tetragonal Ga2SnTe (No. 122) by r2SCAN+rVV10 -> BTE-calculated LTC along the a axis at 300 K using r2SCAN 9.71 W/(m·K), component of the lattice thermal conductivity tensor along b at 300 K (DFT-r2SCAN, BTE) 9.71 W/(m·K), lattice contribution to the c-axis thermal conductivity at 300 K from Boltzmann transport theory at the r2SCAN level 8.45 W/(m·K), MFP below which phonons contribute 50% of κ_lat at 300 K (r²SCAN, BTE) 142.1 nm, average LTC at 300 K excluding isotope scattering, from r2SCAN Boltzmann transport calculations 9.46 W/(m·K), four-phonon contribution to the total scattering rate of heat-carrying phonons at 300 K (BTE, r2SCAN) 13.4 %